Computed values

* bare MgO(100), ordered monolayer of the sulfonic acid C8H18O3S (R-SO3H → RSO3* + H*, R = octyl, H* on a surface anion), 4.55 molecules per nm², 2 per cell: rev-vdW-DF2 (remark: this kind of calculation missed its lab check) monolayer thickness (top atom of the uncoated surface to top atom of the molecules, excluding H) 11.2 Å